First-principles data

Compound & Case & Theory & Ir–C distance in the transition state, breaking bond [Å] & ν$_{imag}$ of the transition state (magnitude, slab frozen) [1/cm] & net Bader charge of the adsorbate at the transition state [e] & Zero-point energy contribution to the forward activation barrier [eV] \\
\hline
the reaction Ir(CH2CHCH2)3* → Ir(CH2CHCH2)2* + CH2CHCH2* on Ir(111) precovered with 1.9 CH2CHCH2 per nm² & 1.61 nm² cell & rev-vdW-DF2 & 2.68 & 58 & 0.21 & 0.03 \\